[revTPSS] YAl [Cmcm, orthorhombic]: heat of formation = -0.43 eV per atom
[r2SCAN] double perovskite Ba2ScNbO6: heat of formation = -3.42 eV per atom
[r2SCAN+rVV10] HgGeS [P21/m, monoclinic]: heat of formation = -0.12 eV per atom
[r2SCAN] ZrPtGa [Pnma]: heat of formation = -1.04 eV per atom
[PBE0] Sr3Mg8V(PO4)8 [P-3, trigonal]: heat of formation = -2.80 eV per atom
[r2SCAN] Ni3RhGe4 [P21/m, monoclinic]: heat of formation = -0.34 eV per atom
[r2SCAN+rVV10] Hf3C2 [Fddd]: heat of formation = -0.95 eV per atom
[r2SCAN] K3AuSi4 [Pmmn, orthorhombic]: heat of formation = -0.21 eV per atom